We ran transition-state theory on ωB97M-V//r²SCAN+rVV10 on the reaction Mo(CO)6 → Mo(CO)5* + CO at a full inhibitor layer of 2,2,6,6-tetramethyl-3,5-heptanedione (enol) (bound by Hthd + OH* → C11H19O2* + H2O; 1.4 per nm²) on amorphous SiO2 with 4.1 OH per nm² (1.45 nm² cell, gas at 10 Pa) (remark: not checked against measurements; one patch of a glass that a learned potential made; the reference layer relaxed to a lower form; the separated products may be too high; the slab has a lower form; with estimated vibrations) and found that its kB T² d ln k_des/dT for the gaseous product at 250 °C is 0.12 eV and its base-10 logarithm of the product desorption rate constant in s⁻¹ at 250 °C is 12.4.
When the reaction O-H* + Ru(EtCp)2 → O-Ru(EtCp)* + EtCpH (Ru(EtCp)2 = bis(ethylcyclopentadienyl)ruthenium) at a full inhibitor layer of aniline (bound by aniline + OH* → C6H6N* + H2O; 4.2 per nm²), less one molecule per cell, on amorphous HfO2 with 6.7 OH/nm² (1.19 nm² supercell, gas pressure 10 Pa) is calculated with transition-state theory on r²SCAN+rVV10 (remark: not checked against measurements; one patch of a glass that a learned potential made; with estimated vibrations), the kB T² d ln k_des/dT for the gaseous product at 250 °C is 0.75 eV, the log10 of the pre-exponential factor for product desorption in s⁻¹ at 250 °C is 18.7 and the base-10 logarithm of the product desorption rate constant in s⁻¹ at 250 °C is 11.5.